Simulation summary

When B2 iron rhodium is calculated with DFT (r2SCAN), the inverse absorption coefficient α⁻¹ at 30.4 nm from time-dependent density functional theory is 13.6 nm, the inverse absorption coefficient α⁻¹ at 58.4 nm from time-dependent density functional theory is 6.1 nm, the TDDFT reflectance at 30.4 nm is 1.51 % and the TDDFT reflectance at 58.4 nm is 14.5 %.
We ran DFT (LDA) on tetragonal CsGdS₄ (space group P4/nbm) and found that its inverse absorption coefficient α⁻¹ at 30.4 nm from time-dependent density functional theory is 48.5 nm, its inverse absorption coefficient α⁻¹ at 58.4 nm from time-dependent density functional theory is 12.8 nm, its TDDFT reflectance at 30.4 nm is 0.52 %, its TDDFT reflectance at 58.4 nm is 10.4 % and its absorption length ratio L_abs(30.4 nm)/L_abs(58.4 nm) is 3.8.
When trigonal Li₂MgS₂ (space group P-3m1) is calculated with DFT (LDA), the inverse absorption coefficient α⁻¹ at 30.4 nm from time-dependent density functional theory is 691.5 nm, the inverse absorption coefficient α⁻¹ at 58.4 nm from time-dependent density functional theory is 28.4 nm, the TDDFT reflectance at 30.4 nm is 0.10 %, the TDDFT reflectance at 58.4 nm is 5.1 % and the absorption length ratio L_abs(30.4 nm)/L_abs(58.4 nm) is 24.3.
We ran DFT (r2SCAN) on perovskite caesium calcium chloride and found that its inverse absorption coefficient α⁻¹ at 30.4 nm from time-dependent density functional theory is 58.5 nm, its inverse absorption coefficient α⁻¹ at 58.4 nm from time-dependent density functional theory is 11.7 nm, its TDDFT reflectance at 30.4 nm is 0.63 %, its TDDFT reflectance at 58.4 nm is 9.2 % and its absorption length ratio L_abs(30.4 nm)/L_abs(58.4 nm) is 5.0.
We ran DFT (LDA) on tetragonal lithium aluminium chloride (space group I-4) and found that its inverse absorption coefficient α⁻¹ at 30.4 nm from time-dependent density functional theory is 478.4 nm, its inverse absorption coefficient α⁻¹ at 58.4 nm from time-dependent density functional theory is 13.6 nm, its TDDFT reflectance at 30.4 nm is 0.24 %, its TDDFT reflectance at 58.4 nm is 6.5 % and its absorption length ratio L_abs(30.4 nm)/L_abs(58.4 nm) is 35.2.
When tetragonal Ru₃Be (space group P4/mmm) is calculated with DFT (r2SCAN), the inverse absorption coefficient α⁻¹ at 30.4 nm from time-dependent density functional theory is 20.0 nm, the inverse absorption coefficient α⁻¹ at 58.4 nm from time-dependent density functional theory is 4.6 nm, the TDDFT reflectance at 30.4 nm is 0.84 % and the TDDFT reflectance at 58.4 nm is 28.7 %.
We ran DFT (LDA) on calcite-type aluminium orthoborate and found that its inverse absorption coefficient α⁻¹ at 30.4 nm from time-dependent density functional theory is 19.6 nm, its inverse absorption coefficient α⁻¹ at 58.4 nm from time-dependent density functional theory is 5.1 nm, its TDDFT reflectance at 30.4 nm is 1.23 % and its TDDFT reflectance at 58.4 nm is 23.2 %.
We ran DFT (LDA) on rhombohedral EuCl₉ (space group R-3) and found that its inverse absorption coefficient α⁻¹ at 30.4 nm from time-dependent density functional theory is 95.6 nm, its inverse absorption coefficient α⁻¹ at 58.4 nm from time-dependent density functional theory is 11.0 nm, its TDDFT reflectance at 30.4 nm is 0.38 %, its TDDFT reflectance at 58.4 nm is 7.3 % and its absorption length ratio L_abs(30.4 nm)/L_abs(58.4 nm) is 8.7.
We ran DFT (LDA) on tetragonal Ac₅BiS₄ (space group I4/m) and found that its inverse absorption coefficient α⁻¹ at 30.4 nm from time-dependent density functional theory is 69.0 nm, its inverse absorption coefficient α⁻¹ at 58.4 nm from time-dependent density functional theory is 8.3 nm, its TDDFT reflectance at 30.4 nm is 0.41 %, its TDDFT reflectance at 58.4 nm is 7.8 % and its absorption length ratio L_abs(30.4 nm)/L_abs(58.4 nm) is 8.3.
We ran DFT (r2SCAN) on ScIr3B (space group Pm-3m) and found that its inverse absorption coefficient α⁻¹ at 30.4 nm from time-dependent density functional theory is 10.8 nm, its inverse absorption coefficient α⁻¹ at 58.4 nm from time-dependent density functional theory is 5.5 nm, its TDDFT reflectance at 30.4 nm is 2.69 % and its TDDFT reflectance at 58.4 nm is 23.9 %.
We ran DFT (LDA) on SrPtAl2 (space group Cmcm) and found that its inverse absorption coefficient α⁻¹ at 30.4 nm from time-dependent density functional theory is 28.0 nm, its inverse absorption coefficient α⁻¹ at 58.4 nm from time-dependent density functional theory is 18.2 nm, its TDDFT reflectance at 30.4 nm is 0.55 % and its TDDFT reflectance at 58.4 nm is 2.3 %.
We ran DFT (LDA) on tetragonal SiS₄ (space group I4₁/amd) and found that its inverse absorption coefficient α⁻¹ at 30.4 nm from time-dependent density functional theory is 353.0 nm, its inverse absorption coefficient α⁻¹ at 58.4 nm from time-dependent density functional theory is 17.2 nm, its TDDFT reflectance at 30.4 nm is 0.20 %, its TDDFT reflectance at 58.4 nm is 9.3 % and its absorption length ratio L_abs(30.4 nm)/L_abs(58.4 nm) is 20.5.
We ran DFT (LDA) on MoNiP2 (space group P63/mmc) and found that its inverse absorption coefficient α⁻¹ at 30.4 nm from time-dependent density functional theory is 14.4 nm, its inverse absorption coefficient α⁻¹ at 58.4 nm from time-dependent density functional theory is 9.2 nm, its TDDFT reflectance at 30.4 nm is 0.96 % and its TDDFT reflectance at 58.4 nm is 28.6 %.
We ran DFT (LDA) on cubic MoC (space group Fm-3m) and found that its inverse absorption coefficient α⁻¹ at 30.4 nm from time-dependent density functional theory is 7.3 nm, its inverse absorption coefficient α⁻¹ at 58.4 nm from time-dependent density functional theory is 4.9 nm, its TDDFT reflectance at 30.4 nm is 3.6 % and its TDDFT reflectance at 58.4 nm is 31.7 %.
When tetragonal Li₂BaSiSe₄ (space group I-42m) is calculated with DFT (LDA), the inverse absorption coefficient α⁻¹ at 30.4 nm from time-dependent density functional theory is 157.6 nm, the inverse absorption coefficient α⁻¹ at 58.4 nm from time-dependent density functional theory is 17.0 nm, the TDDFT reflectance at 30.4 nm is 0.21 %, the TDDFT reflectance at 58.4 nm is 5.3 % and the absorption length ratio L_abs(30.4 nm)/L_abs(58.4 nm) is 9.3.
When monoclinic MgBe₂Cl₆ (space group C2) is calculated with DFT (LDA), the inverse absorption coefficient α⁻¹ at 30.4 nm from time-dependent density functional theory is 358.7 nm, the inverse absorption coefficient α⁻¹ at 58.4 nm from time-dependent density functional theory is 12.4 nm, the TDDFT reflectance at 30.4 nm is 0.28 %, the TDDFT reflectance at 58.4 nm is 7.9 % and the absorption length ratio L_abs(30.4 nm)/L_abs(58.4 nm) is 28.9.